- a 6-atom Cu cluster on bare wurtzite ZnO(10-10), lowest heaped or upright form: r2SCAN+rVV10 d$_{min}$(Cu-Cu) in the cluster 2.30 Å, shortest distance to a surface O atom 1.90 Å, q$_B$(cluster) 0.76 e, Hirshfeld net spin population N↑ − N↓ of the cluster 0.0 Bohr magnetons, cluster–support adhesion energy, E$_{adh}$ (gas-phase cluster fixed in the adsorbed geometry as reference, positive for binding) 7.45 eV